* tetragonal O2Si [I41/amd, No. 141]: rigid-ion Morse (force field) (remark: doubtful: it relaxed to a cell whose proportions differ from the given one's by over 8%) relative energy vs. the C2 polymorph 65.36 meV per atom